First-principles data

Formula & Symmetry & System & Functional & Remark & Result \\
\hline
YFe2 & P6_3/mmc & (0001) biaxial strain, ε = +1.5% & SevenNet-l3i5 (machine-learned potential) & - & elastic strain energy 3.018 meV atom⁻¹; average in-plane normal stress (+ tensile, − compressive) 1.986 GPa \\
Hf4Al2CN & P-3m1 & under biaxial strain of -2.4% in the (0001) plane, other dimensions fixed & GGA-PBE & doubtful & elastic strain energy 21.95 meV atom⁻¹ \\
Ba2TiSnO6 & Pmm2 & -1.6% uniaxial strain along [001] & GGA-PBE & - & elastic strain energy 1.753 meV atom⁻¹; uniaxial tensile stress (negative in compression) -2.448 GPa \\
MoGeSi & Cmcm & under biaxial strain of +2% in the (010) plane, other dimensions fixed & GGA-PBE & - & elastic strain energy 15.06 meV atom⁻¹; average in-plane normal stress (+ tensile, − compressive) 8.123 GPa \\
beta-GaN & - & (001) biaxial strain, ε = +0.8% & Stillinger-Weber (force field) & - & elastic strain energy 1.486 meV atom⁻¹; average in-plane normal stress (+ tensile, − compressive) 2.578 GPa \\
B20 RuSi & - & under biaxial strain of +3.6% in the (001) plane, other dimensions fixed & SevenNet-0 (machine-learned potential) & - & elastic strain energy 25.10 meV atom⁻¹; average in-plane normal stress (+ tensile, − compressive) 4.726 GPa \\
NiCu9 & P-6m2 & uniaxially strained by +2% along [11-20] & MACE-MPA-0 (machine-learned potential) & - & elastic strain energy 1.752 meV atom⁻¹; uniaxial tensile stress (negative in compression) 2.240 GPa \\
CaMnTe2 & C2/m & -2.25% uniaxial strain along [010], other dimensions held & SevenNet-l3i5 (machine-learned potential) & - & elastic strain energy 3.000 meV atom⁻¹; uniaxial tensile stress (negative in compression) -1.493 GPa \\
zinc-blende GaAs & F-43m & +2.4% biaxial strain in the (110) plane & r²SCAN & - & elastic strain energy 12.88 meV atom⁻¹; average in-plane normal stress (+ tensile, − compressive) 3.637 GPa \\
BaSrPt10 & P6/mmm & -1% biaxial strain in the (0001) plane & PET-MAD-S 1.6 (machine-learned potential) & - & elastic strain energy 2.821 meV atom⁻¹; average in-plane normal stress (+ tensile, − compressive) -2.429 GPa \\
Cd2HgS3 & I-4m2 & (001) biaxial strain, ε = +2% & PET-OMat-S+D3(BJ) (machine-learned potential) & - & elastic strain energy 2.526 meV atom⁻¹; average in-plane normal stress (+ tensile, − compressive) 0.766 GPa \\
In4SbAs3 & P-43m & +2.25% shear strain between [110] and [001] & GGA-PBEsol & - & elastic strain energy 1.265 meV atom⁻¹; τ_shear 0.662 GPa \\
Ba2ZrTiO6 & P4mm & +3% biaxial strain in the (001) plane & rigid-ion Morse (force field) & doubtful & elastic strain energy 23.31 meV atom⁻¹; average in-plane normal stress (+ tensile, − compressive) 8.475 GPa \\
Pb2HfTiO6 & Pmm2 & (001) biaxial strain, ε = -1% & PET-MAD-S 1.6 (machine-learned potential) & - & elastic strain energy 1.891 meV atom⁻¹; average in-plane normal stress (+ tensile, − compressive) -2.106 GPa \\
InGa5As6 & Pmm2 & [001], [100] shear strain component = +6.75% & GFN1-xTB (tight binding) & - & elastic strain energy 11.75 meV atom⁻¹; τ_shear 2.369 GPa \\
InGaSeTe & P3m1 & [0001], [11-20] shear strain component = +0.75% & PBE+D3(BJ) & - & elastic strain energy 0.053 meV atom⁻¹; τ_shear 0.077 GPa \\
K5AgS3 & P-62m & +1.5% biaxial strain in the (0001) plane & LDA & - & elastic strain energy 3.015 meV atom⁻¹; average in-plane normal stress (+ tensile, − compressive) 1.034 GPa \\
Ga3AlO6 & Cm & -1.6% biaxial strain in the (001) plane & PET-OMat-S (machine-learned potential) & - & elastic strain energy 5.856 meV atom⁻¹; average in-plane normal stress (+ tensile, − compressive) -5.542 GPa \\
4H-Ge & - & (0001) biaxial strain, ε = +2.25% & LDA & doubtful & elastic strain energy 11.01 meV atom⁻¹ \\
HfZrO4 & P-4m2 & +3.6% uniaxial strain along [001], other dimensions held & revPBE & - & elastic strain energy 9.524 meV atom⁻¹; uniaxial tensile stress (negative in compression) 6.745 GPa \\
Y2ScGaAlN5 & Cm & uniaxially strained by -1.5% along [100] & PET-OMAD-S (machine-learned potential) & - & elastic strain energy 2.365 meV atom⁻¹; uniaxial tensile stress (negative in compression) -3.873 GPa \\
Ga2Al2SnO8 & C2/m & +3% uniaxial strain along [001], other dimensions held & PET-OMAD-S (machine-learned potential) & - & elastic strain energy 9.004 meV atom⁻¹; uniaxial tensile stress (negative in compression) 8.644 GPa \\
Pr2CuO4 & I4/mmm & uniaxially strained by -1% along [100] & CHGNet 0.3.0 (machine-learned potential) & - & elastic strain energy 0.402 meV atom⁻¹; uniaxial tensile stress (negative in compression) -1.051 GPa \\
Se & Pmma & under biaxial strain of +3% in the (001) plane, other dimensions fixed & PBE+D3(BJ) & doubtful & elastic strain energy 19.91 meV atom⁻¹ \\